Computed values

1. Pt2IrTe4 (R-3m): r2SCAN+rVV10 bulk modulus B 68 GPa
2. intermetallic Ca3Rh5In (P-3m1, no. 164): r2SCAN density 7.45 g/cc, energy above the lowest-energy combination of other phases -7 meV per atom, cohesive energy Ec 4.49 eV/atom, density of states at the Fermi level 0.56 per eV per atom
3. Tl6TeO12(01-12) slab (R-3, no. 148): r2SCAN surface energy σ 0.72 J m-2
4. ScV3O9 (C2/c): r2SCAN+rVV10 formation energy per atom -2.80 eV/atom
5. CaTi2O4 (calcium titanium oxide) (Cmcm, no. 63), spin-orbit: if heavy: r2SCAN electrical resistivity of a square nanowire 8 nm wide at 300 K (r2SCAN, with any SOC correction) 105.2 uOhm cm
6. Sm3BiO3 (samarium bismuth oxide) (P42/mnm, no. 136): r2SCAN (remark: 4f moments left out) magnetization M 0.00 μB/atom
7. Ta3SiN4 (Pm-3m, no. 221): r2SCAN bulk modulus B 295 GPa
8. Ga2InCd3As3S3 (Pmm2, no. 25), carriers: holes: HSE06 HSE06 hole effective mass along the lightest direction 0.10 m_0, assured m*_DOS,h (HSE06) 0.78 m_0, valence-band Nv*K* at the HSE06 level 5.0, assured Nv*K* for holes (HSE06) 5.0, minimum vertical separation between the two highest valence bands near the VBM (HSE06) 0.39 eV
9. Ti3Mo4C7 (titanium molybdenum carbide) (P3m1, no. 156), (01-12) surface: r2SCAN surface energy σ 2.79 J m-2
10. FeVO3 (iron vanadium oxide) (R32, no. 155): r2SCAN+U (remark: the magnetic order is undecided) largest local moment 3.92 μ_B, net magnetization 0.69 T, energy advantage of parallel spin alignment over the best alternative arrangement -129 meV per magnetic atom [experiment: FeVO3 (phase not stated): saturation moment per atom = 0.03 μB (4.2 K, at 11 kG, weak net moment, vibrating coil magnetometer)]
11. BF3 (Pm-3m, no. 221): r2SCAN bulk modulus B 199 GPa
12. Ca3Ta4N8 (calcium tantalum nitride) (R-3m, no. 166), (0001) surface: r2SCAN WF 2.84 eV
13. CaMg2WN4 (calcium magnesium tungsten nitride) (Pmn21, no. 31): r2SCAN, of the electrons alone, at long wavelengths n_max − n_min 0.055, RI 2.155
14. Tl4CdNb2O8 (thallium cadmium niobium oxide) (P-4, no. 81): r2SCAN calculated Kane energy at the minimum direct band gap 1.44 eV
15. HgS (mercury sulfide) (I41/acd, no. 142): r2SCAN+rVV10 formation energy per atom -0.18 eV/atom [experiment: HgS (α (cinnabar), P3121): formation enthalpy = -58.2 kJ/mol, or -0.302 eV/atom (298 K)]
16. Ra6Pt2TlBi (Amm2): r2SCAN+rVV10 shear modulus of elasticity 11 GPa, elastic modulus 28 GPa
17. tetragonal PdO (P42/mmc): Meep, on r2SCAN extinction ratio of the wire-grid polariser at a wavelength of 248 nm 16.6 dB, transmittance of the wire-grid polariser at a wavelength of 248 nm 56 %
18. CaTiO3 (calcium titanium oxide) (Pca21, no. 29): DD-r2SCANH calculated electronic band gap 4.68 eV [experiment: CaTiO3 (perovskite, Pnma): band gap = 3.5 eV (approximate)]
19. ordered Mg0.375Cd0.625Se2 (R-3, no. 148), temperature: 600, phases: crystal: r2SCAN+rVV10 V_cryst (AIMD, 600 K) 24.24 Å³ per atom
20. In2Ni3Se2 shandite: r2SCAN bulk modulus B 80 GPa
21. Zr3SeS5 (Pnma, no. 62): r2SCAN+rVV10 bulk modulus B 40 GPa
22. γ-MoC (P-6m2): r2SCAN bandwidth of hyperbolic dispersion 0.02 eV, chroma √(a*² + b*²) 5, L* colour parameter 76, a* (CIE 1976 L*a*b*) 1, CIE b* -5, minimum ħω_p over polarizations 3.76 eV
23. WIrB4 (tungsten iridium boride) (Pmma, no. 51): time-dependent r2SCAN energy loss at the strongest EEL peak by time-dependent density functional theory 26.6 eV
24. TaWNi2B2 (tantalum tungsten nickel boride) (P21/m, no. 11): Meep, on r2SCAN extinction ratio of the wire-grid polariser at a wavelength of 365 nm 36.9 dB, transmittance of the wire-grid polariser at a wavelength of 365 nm 64 %
25. intermetallic FeCoNi2 (P4/mmm, no. 123): r2SCAN largest local moment 3.06 μ_B, net magnetization 1.61 T, abs((N_↑ − N_↓)/(N_↑ + N_↓)) at EF 45 %, energy advantage of parallel spin alignment over the best alternative arrangement 56 meV per magnetic atom
26. HfMn2Co4Si (P4/mmm): r2SCAN magnetization M 1.26 μB/atom
27. In4Hg2P5Se (Cm, no. 8): r2SCAN+rVV10 density 5.86 g/cc, energy above the lowest-energy combination of other phases 98 meV per atom, cohesive energy Ec 2.90 eV/atom, density of states at the Fermi level 0.28 per eV per atom
28. Ba2HgGe (barium mercury germanide) (Fm-3m, no. 225): r2SCAN+rVV10 V/N 33.7 Å³ per atom
29. W2SiSe2S4 (P-3m1, no. 164): optB86b-vdW V/N 18.9 Å³ per atom
30. Tb2Hf2O7 (Fd-3m), (110) surface: r2SCAN surface energy σ 1.47 J m-2
31. FeTe (I-4m2): HSE06 calculated minimum direct band gap 2.48 eV
32. Ta2TiO4N2(103) slab (P-1, no. 2): r2SCAN surface energy σ 1.38 J m-2